{"compound": "V3Cr3Sb2 (vanadium chromium antimonide)", "space_group": "R32", "system": "10 GPa", "method": "MS-PBEl", "N(E) within ~0.2 eV of E_F [states/eV per atom]": 0.733}
{"compound": "intermetallic NpBi2", "space_group": "Cmce", "method": "DFT-PBEsol", "theoretical density [g/cm3]": 12.66, "average nearest-neighbor distance ⟨d_NN⟩ [Å]": 3.157, "a-axis lattice constant [Å]": 6.340, "b [Å]": 6.314, "c-axis length [Å]": 17.16, "average distance from the Bi site to the atoms in its nearest-neighbour shell [Å]": 3.357}
{"compound": "Ru2Te (ruthenium telluride)", "space_group": "P6_3/mmc", "method": "DFT-PBEsol", "minimum optical phonon frequency ω_min at the Γ point (imaginary modes negative) [cm^-1]": 95.80}
{"compound": "Mg3GeZn3O7", "space_group": "R3m", "method": "DFT-PBEsol", "average electron effective mass [m_e]": 0.33}
{"compound": "AsS2", "space_group": "Pa-3", "method": "MS0", "remark": "doubtful: it includes the strain energy of another functional's geometry", "energy difference ΔE with respect to the C2/m phase [meV per atom]": 341.6}
{"compound": "Ba3NiO4 (barium nickel oxide)", "space_group": "R-3c", "system": "uniaxial [0001] strain of +1%", "method": "DFT (r2SCAN)", "volume per atom [Å³/atom]": 18.5}
{"compound": "MgFe2O3 (magnesium iron oxide)", "space_group": "C2/m", "method": "DFT (r2SCAN)", "⟨d⟩ from the Fe site to its 6 NNs [Å]": 2.155}
{"compound": "Cr2TaHfC4 (chromium tantalum hafnium carbide)", "space_group": "P2/m", "method": "vdW-DF2", "remark": "not the ground state; doubtful: it includes the strain energy of another functional's geometry", "E_form [eV per atom]": -0.27}